Computed values

With r²SCAN, we obtain for Cs1 F4 Nd1 in No. 123 a d$_{NN}$(Nd–F) of 2.40 angstrom and a d$_{NN}$(Cs–F) of 2.98 angstrom.

Calculations on Al2 Mg1 Ni1 in No. 62 with r²SCAN yield a N_3d(E$_{F}$) of Ni in states/(eV·Ni atom) of 0.22 and a N_3p(E$_{F}$) of Al in states/(eV·Al atom) of 0.22.